Computed values

When InTl₂YCl₆ (R3, no. 146) is calculated with PET-OMat-S (machine-learned potential) (remark: without LO-TO splitting), the highest zone-center phonon frequency is 248 cm⁻¹. When BaCa2Mg6Sb6 (P-31m) is calculated with GGA-PBEsol, the mean electron effective mass is 0.30 electron masses. When InNaRbKF₆ (F4̄3m, no. 216) is calculated with HSE, the volume is 16 Å³ per atom. When wurtzite MgTe (P63mc) (+0.75% biaxial strain in the (0001) plane) is calculated with WC, the calculated band gap is 2.3 eV. When unstrained MgTe (β, wurtzite, P63mc) is measured, the band gap is 3.49 eV (direct). When NbTiMg₂O₆ (R3, no. 146) is calculated with HISS, the volume is 11 Å³ per atom. When Pt₃IrSi₈ (Pm3̄m, no. 221) is calculated with LDA, the formation energy is -0.6 eV per atom. When Ru₅Ge (P2/m, no. 10) is calculated with LAK, the density of states within about 0.4 eV of the Fermi level is 1.007 states/eV per atom. When Al₃B₂As₅ (Imm2, no. 44) (ε_biax = -1.5% in the (100) plane) is calculated with HSE, the volume is 18 Å³ per atom.